Simulation summary

[PBE0@PBE] ordered W0.5Mo0.5Se2 (Pmma), sheet, 4-layer stack: conduction band minimum below the vacuum level = 3.37 eV
[PW91] (010) ZrGa2-type TiAl2 surface, t_film = 12.1 Å: theoretical Eg = 0.00 eV
[GGA-PBE] PtPd5Si3 (Amm2), Si_Pd[0] center (site 2 of 3), supercell size: 36 atoms: average displacement of first-nearest-neighbor atoms away from the defect site = 0.158 angstrom, maximum change in position of a host atom = 0.392 angstrom
[LDA] (001) WMo2Si6 surface (C222), t_film = 19.6 Å: workfunction = 4.45 eV